Calculated properties

Within r2SCAN meta-GGA, BaAu2In2 (Pnma) is found to have a shear elastic modulus of 18.5 GPa, an elastic modulus (E) of 50.3 GPa, a Poisson ratio (ν) of 0.36, a theoretical density of 9.63 g/cc, an inverse volume compressibility of 59.2 GPa and a Ranganathan–Ostoja-Starzewski anisotropy index of 0.56.
Within r2SCAN meta-GGA, Ca2Ni3Al9 (Cmcm) is found to have a reflectance at a wavelength of 450 nm of 60 %, a reflectance at a wavelength of 550 nm of 60 %, a reflectance at a wavelength of 633 nm of 58 % and a reflectance at a wavelength of 650 nm of 58 %.
Within r2SCAN meta-GGA, SrZn4 (I4/mmm) is found to have a main component V_zz of the EFG tensor at Sr of 1.17 ×10²¹ V/m², a η_Q(Sr) of 0.00, a size of the Sr NMR quadrupolar coupling C_Q of 8.66 MHz and a highest nuclear quadrupole resonance frequency of strontium of 1.44 MHz.
Hf2NiGa3 (Cm) was studied in r2SCAN meta-GGA, where its average imaginary part of the interband relative permittivity (800–2500 nm) equals 34.
LaGe5 (Immm) was studied in r2SCAN meta-GGA, where its La-5d N(E_F) per eV per La atom equals 0.44, its La-4f N(E_F) per eV per La atom equals 0.16, its Ge-4s N(E_F) per eV per Ge atom equals 0.052 and its Ge-4p N(E_F) per eV per Ge atom equals 0.32.
Eu3Rh4Al12 (P63/mmc) was studied in r2SCAN meta-GGA, where its Eu-5d N(E_F) per eV per Eu atom equals 0.49, its Eu-4f N(E_F) per eV per Eu atom equals 1.49, its Rh-4d N(E_F) per eV per Rh atom equals 0.27 and its Al-3p N(E_F) per eV per Al atom equals 0.20.
Within r2SCAN meta-GGA, BaCa2ZnF8 (P-1) is found to have a ΔH_f of -3.71 eV atom⁻¹.
Within r2SCAN meta-GGA, Fe7Ir (P4/mmm) is found to have an absolute value of the spin moment μ_S at the Ir site (SOC included) of 0.71 μ_B and a total spin mag. moment incl. SO coupling of 19.77 μB per formula unit.